compound  space group  case  theory  remark  formation enthalpy [eV/atom]  measured
tetragonal Si2W  I4/mmm  -  SevenNet-0 (machine-learned potential)  -  -0.41  formation enthalpy = -22.2 kcal/mol (298 K, listed as formation energy)
NaLiBi2Te4  Pmma  2 + 2 superlattice  PET-OMat-S (machine-learned potential)  -  -0.48  -
Ge2ScV  Pmn21  -  r²SCAN  doubtful: it includes the strain energy of another functional's geometry  -0.49  -
InNb6Pt  P-4m2  periodic 2/2 multilayer  r²SCAN  -  -0.27  -
ordered Hf0.5Ti0.5NbSi4  Amm2  -  GGA-PBE  doubtful: it includes the strain energy of another functional's geometry  -0.46  -
AgAu2NaO2  Cmme  periodic 1/1 multilayer  AM05  -  -0.32  -
BiKLa  Imm2  -  GGA-PBE  doubtful: it includes the strain energy of another functional's geometry  -0.40  -
ordered Hf0.5Ti0.5C  C2/m  -  PET-OMat-S (machine-learned potential)  -  -0.89  -
Se4TaW  P-6m2  -  LDA  doubtful: it includes the strain energy of another functional's geometry  -0.70  -
CdMgPbTe4Zn  Cm  periodic 1/1 multilayer  GGA-PBE  -  -0.47  -
GeIrNi2PtSi3  Pm  periodic 2/2 multilayer  GGA-PBEsol  -  -0.61  -
InGaAlAs2Sb  Pmm2  1 + 1 superlattice  PW91  doubtful: it includes the strain energy of another functional's geometry  -0.26  -